Computed values

| Compound | Symmetry | Method | Maximum magnetic moment on an individual atom [Bohr magnetons] | μ_0M_s [T] | abs(P(E$_F$)) [%] | Energetic preference for ferromagnetism over the lowest-lying alternative ordering [meV per magnetic atom] |
|---|---|---|---|---|---|---|
| Y$_2$MnCo$_2$ | #64 | r2SCAN meta-GGA | 3.59 | 0.67 | 34 | 14 |